| compound | space group | case | functional | remark | result |
|---|---|---|---|---|---|
| In3AlP3As | Amm2, orthorhombic | +1.2% (010) biaxial strain | r2SCAN | - | lowest zone-centre optic mode frequency (negative when imaginary) 55.42 cm^-1 |
| YHOSe | P21/m, monoclinic | - | r2SCAN | without LO-TO splitting | highest-frequency Γ mode without LO–TO splitting 3639 cm^-1 |
| InAsSSe3 | P1, triclinic | - | evGW0@r2SCAN | - | computed energy band gap 1.96 eV |
| MgTaCu4 | F-43m | - | r2SCAN | - | density ρ 9.388 g/cc; average nearest-neighbor distance 2.569 Å; a-axis length 6.876 Å; ⟨dNN⟩ (Ta site, 16-fold coordination) 2.882 Å |
| PdSn2 | Fm-3m, cubic | +1.5% strain applied along the [001] axis | HSE06 | doubtful: the k-mesh, or the interpolation on it, may be too coarse; without LO-TO splitting | highest-frequency Γ mode without LO–TO splitting 140 cm^-1 |
| NbWMo2Si8 | Pmmm, orthorhombic | - | r2SCAN | - | electrical resistivity at 300 K 25.3 μΩ-cm |
| Al2SnS | I-42d, tetragonal | - | PET-OMAD-S (machine-learned potential) | - | compression modulus 54 GPa |
| CaAuAs | P-6m2, hexagonal | - | MN12-SX | - | computed energy band gap 0.00 eV |
| Cu2Ga2STe3 | C2, monoclinic | - | PET-MAD-S 1.6 (machine-learned potential) | - | Hill shear modulus 26.98 GPa; Hill Young's modulus EH 69.97 GPa; Poisson's ratio (Hill) 0.297; aggregate compressional wave velocity VP 4.058 km s⁻¹; vt (polycrystal) 2.181 km s⁻¹; ΘD (elastic) 248.2 K |
| MgIn3O | Pm-3m, cubic | - | LDA | - | density of states N(E) averaged over approximately EF ± 0.2 eV 0.453 states/eV per atom; C11 49.76 GPa; C12 59.80 GPa; C44 -9.80 GPa |
| MgBeSn2P2As2 | P1, triclinic | +3% (001) biaxial strain, out-of-plane dimension fixed | DD-r2SCANH | - | computed direct gap Eg,dir 1.408 eV |
| CdAlAsSe | R3m, rhombohedral | - | PBEsol on HSE06 bands + SOC | - | in-plane (ab) hole mobility at 300 K 177.2 cm² V⁻¹ s⁻¹; hole drift mobility μp (∥ c, T = 300 K) 61.85 cm² V⁻¹ s⁻¹; μh (strain-plane average, 300 K) 177.2 cm² V⁻¹ s⁻¹; hole mobility μh normal to the plane of strain at 300 K 61.85 cm² V⁻¹ s⁻¹ |